compound & symmetry & case & functional & result \\
\hline
ordered Ta$_{0.75}$Nb$_{0.25}$S$_{2}$ & R3m, No. 160 & - & DFT-LDA & calculated energy gap 0.00 eV \\
Co$_{5}$NiCu & R3m, No. 160 & - & PET-OMat-S (machine-learned potential) & volume per atom 11.0 Å3/atom \\
KBiSTe & R3m, No. 160 & $\mathrm{I_{Te}}$, 1-in-7 replacement & HSE06 hybrid DFT & calculated largest E$_{g}$ near the Fermi energy 1.850 eV; calculated HOMO-LUMO gap 0.000 eV \\
Ru$_{3}$PtGeSi$_{3}$ & P4mm, No. 99 & (110) surface, 8.5 Å slab & r2SCAN meta-GGA & surface energy γ 0.93 J/m^2 \\